First-principles data

| compound | space group | case | method | remark | electron effective mass [m_0] |
|---|---|---|---|---|---|
| CdZnTe2 | P3m1, no. 156 | 2 + 2 superlattice | GLLB-SC | - | 0.08 |
| LuCsSeS | P2/m, no. 10 | 1 + 1 superlattice | LAK | doubtful | 0.46 |